Within HSE06-D3(BJ)//r²SCAN+rVV10 with a ωB97M-V cluster correction, the etch step H2O2(g) → H2O (near the surface, with no covalent bond to it) + O (on the site's own Si and its neighbour Si), with the surface's Si-Si (the named bond) parted (the first reaction of H2O2 near the Si-Si dimer bond of (*O)(*Si)(*SiH)SiH; O inserted in one of its back bonds) on Si(100)(2×1)-H, one H atop each dimer atom (lateral cell area of 1.18 nm²) (remark: r2SCAN+rVV10 missed its lab check on barriers; another bond may react more easily) is found to have an activation barrier (from the adsorbed state) of 1.15 eV, a transition-state energy (relative to the separated reactants) of 0.82 eV, a reverse barrier of 6.75 eV and an overall barrier (largest rise from any state to a later one) of 1.15 eV. Within optB88-vdW//r²SCAN+rVV10, the reaction PH3 → PH2* + H* (with the H going to the surface's O, opening one of the surface's Si-O bonds) on methylated a-SiO2 slab modeling SiOCH, bearing 2.8 Si-CH3 groups and 1.4 OH groups per nm² (lateral cell area: 1.45 nm²) (remark: r2SCAN+rVV10 missed its lab check on barriers; a lower path may exist; one patch of a glass that a learned potential made; the slab may have a lower form) is found to have an activation barrier (from the adsorbed state) of 2.90 eV and a transition-state energy (relative to the separated reactants) of 2.39 eV.